Calculated properties

CoNi2Cu2 (R-3m) by r2SCAN => formation energy with respect to competing phases 30 meV atom⁻¹, D(EF) 0.76 per eV per atom
BaSi2B2O8 (Pnma) by r2SCAN => formation energy per atom -3.0 eV per atom
SnNbS2 (P-6m2) by r2SCAN => net magnetic moment μ 0.0 μ_B/atom
Co2TlP2 (I4/mmm) by r2SCAN => net magnetic moment μ 0.0 μ_B/atom
NdTcSi (Pnma) by r2SCAN (remark: 4f levels left out) => calculated VBM–CBM gap 0.0 eV
ErCo2Si2 (I4/mmm) by r2SCAN (remark: 4f moments left out) => net magnetic moment μ 0.0 μ_B/atom
H2N–Si–NH–Si–CH3 dimers by VASP (PBE, half hole) => Si 2p XPS shift of the right-hand atom 0.99 eV
delafossite AgAlO2 (R-3m) by r2SCAN+rVV10 => formation energy per atom -2.2 eV per atom